First-principles data

According to r²SCAN+rVV10, an orthorhombic Ag3PSe4(010)/cubic Si(111) stack has a closest atomic contact across the interface of 2.29 angstrom.
At the r²SCAN+rVV10 level, Fm-3m Pt(100) on I4/mmm Ba4Sb2O(001) shows a closest atomic contact across the interface of 2.63 angstrom and a dipole potential step across the interface of 3.16 eV.
At the r²SCAN+rVV10 level, a monoclinic YTaO4(001)/pyrochlore Ca2Ta2O7(100) stack shows a closest atomic contact across the interface of 2.05 angstrom and a dipole potential step across the interface of 0.809 eV.
At the r²SCAN+rVV10 level, a hexagonal Mg(0001)/rhombohedral NaInS2(10-14) stack shows a closest atomic contact across the interface of 2.39 angstrom and a dipole potential step across the interface of 0.308 eV.
At the r²SCAN+rVV10 level, a bcc Ta(110)/cubic InP(110) stack shows a closest atomic contact across the interface of 2.41 angstrom and a dipole potential step across the interface of 0.332 eV.
At the r²SCAN+rVV10 level, a fcc Al(110)/cubic Lu2Ti2O7(110) stack shows a closest atomic contact across the interface of 1.79 angstrom and a dipole potential step across the interface of 1.01 eV.
At the r²SCAN+rVV10 level, Pm-3m ScPd3(110) on Pnma Sb2S3(100) shows a closest atomic contact across the interface of 2.43 angstrom and a dipole potential step across the interface of -0.893 eV.
According to r²SCAN+rVV10, P63/mmc Ru(10-11) on F-43m BAs(110) has a closest atomic contact across the interface of 2.09 angstrom and a dipole potential step across the interface of 0.102 eV.
According to r²SCAN+rVV10, a fcc Ag(110)/monoclinic MgGeO3(010) stack, lattice match 2 has a closest atomic contact across the interface of 2.37 angstrom and a dipole potential step across the interface of 0.222 eV.
According to r²SCAN+rVV10, an orthorhombic TiGe2(001)/rhombohedral Bi2Se3(0001) stack has a closest atomic contact across the interface of 2.70 angstrom and a dipole potential step across the interface of -0.381 eV.
According to r²SCAN+rVV10, a cubic ScAl3(111)/trigonal ZrSe2(0001) stack has a closest atomic contact across the interface of 2.71 angstrom and a dipole potential step across the interface of -0.874 eV.
According to r²SCAN+rVV10, a pyrochlore Ca2Ta2O7(100)/rhombohedral LaAlO3(01-12) stack, lattice match 3 has a closest atomic contact across the interface of 1.86 angstrom.
According to r²SCAN+rVV10, a cubic LaTe(100)/cubic BP(100) stack has a closest atomic contact across the interface of 2.85 angstrom.
According to r²SCAN+rVV10, a hexagonal Zr(0001)/tetragonal Ba2OTe(001) stack, lattice match 2 has a closest atomic contact across the interface of 3.04 angstrom and a dipole potential step across the interface of 2.44 eV.
According to r²SCAN+rVV10, a rhombohedral Sb(01-15)/β-Mg2V2O7(001) stack has a closest atomic contact across the interface of 2.80 angstrom and a dipole potential step across the interface of -0.322 eV.
According to r²SCAN+rVV10, an orthorhombic SnS(100)/trigonal SiO2(10-10) stack has a closest atomic contact across the interface of 1.99 angstrom.